First-principles data

Calculations on tetragonal BiVSi₂S₂ (P4mm, tetragonal) with DFT-PBEsol yield a near-Fermi-level density of states (DOS, window half-width ≈ 0.2 eV) of 0.544 states/eV per atom, a spin polarization ratio near the Fermi energy of 41.09 % and a largest atomic spin magnetic moment of 0.826 μ_B. With DFT-PBEsol, we obtain for tetragonal Ba₂LaCu₂NbO₈ (P4/mmm, tetragonal) a calculated band-gap energy of 0.00 eV. With DFT (LDA), we obtain for rhombohedral Sc₂SeTe₂ (R3m, rhombohedral) a lowest zone-center optical phonon frequency (negative if imaginary) of 60.32 cm-1. With PET-OMat-S (machine-learned potential), we obtain for trigonal LiCuB₂Si₂ (P3̄m1, trigonal) a stiffness matrix element C11 of -188.4 GPa, a stiffness matrix element C12 of 592.5 GPa, a stiffness matrix element C13 of 15.77 GPa, a stiffness matrix element C33 of 88.38 GPa and a stiffness matrix element C44 of -273.9 GPa. With GLLB-SC, we obtain for tetragonal ordered Mg₀.₅Zn₀.₅O (P4̄m2, tetragonal) ((001) plane strained biaxially by +1.2%) a hole effective mass mh* harmonically averaged over directions of 1.001 m_0. Calculations on orthorhombic Cu₆B₂C₃O₃ (Pmm2, orthorhombic) with DFT (LDA) yield a heat of formation of 0.14 eV atom⁻¹. With DFT (LDA), we obtain for a free-standing 2D crystal of CdSe a calculated band-gap energy of 1.01 eV. With DFT (LDA), we obtain for rhombohedral Au₅Sn (R32, rhombohedral) ((101̄0) plane strained biaxially by +1.6%) a near-Fermi-level density of states (DOS, window half-width ≈ 0.2 eV) of 0.257 states/eV per atom and a mean in-plane stress σ∥ (positive = tensile) of 3.090 GPa. With PBE+D3, we obtain for monoclinic ordered CdS₀.₂₅Se₀.₂₅Te₀.₅ (Pm, monoclinic) (pressurized to 1 GPa) an effective mass of electrons of 0.06 m_0. With DFT-PBE, we obtain for tetragonal PrGa₂Al₂ (I4/mmm, tetragonal) a volumetric mass density of 5.538 g/cc, an average nearest-neighbour interatomic distance of 2.704 Å, an a of 4.231 Å, a c-axis lattice parameter of 11.20 Å and an average Pr-site bond length (16 nearest neighbors) of 3.378 Å. With DFT-PBE, we obtain for cubic SnS (Fm3̄m, cubic) (using the PbS cell parameters) a longitudinal wave speed cL in a polycrystal of 4.010 km/s, an aggregate shear-wave velocity VS of 2.413 km/s and a θD from the mean sound velocity of 264.4 K. Measurements on unstrained SnS (Pnma) find a longitudinal speed of sound of 3.715 km/s (ultrasonic pulse echo) and a transverse speed of sound of 1701 m/s (ultrasonic pulse echo). Measurements on unstrained SnS (phase not stated) find a Debye temperature of 270 K (80 K). Calculations on tetragonal Li₂PbSrH₆ (P4/mmm, tetragonal) with DFT-PBEsol yield a stiffness matrix element C44 of 45.42 GPa. With PBE+D3(BJ), we obtain for hexagonal TaWS₄ (P6̄m2, hexagonal) ((0001) plane strained biaxially by -1%) a cell volume per atom of 17.8 Å^3/atom. With DFT (LDA), we obtain for orthorhombic Pb₅ZnS₄Se₂ (Amm2, orthorhombic) a calculated band-gap energy of 0.00 eV. Calculations on monoclinic ordered GeS₀.₂₅Se₀.₂₅Te₀.₅ (Pm, monoclinic) (pressurized to 1.5 GPa) with rev-vdW-DF2 yield a unit-cell edge length b of 3.975 Å, a volumetric mass density of 5.643 g/cc, an average nearest-neighbour interatomic distance of 2.617 Å, a minimum first-shell coordination distance d_min of Te of 2.750 Å and a ΔV/V of -5.147 %. Calculations on tetragonal BaSnO₂S (P4/mmm, tetragonal) (pressurized to 8 GPa) with DFT-PBEsol (remark: doubtful) yield a near-Fermi-level density of states (DOS, window half-width ≈ 0.2 eV) of 0.060 states/eV per atom.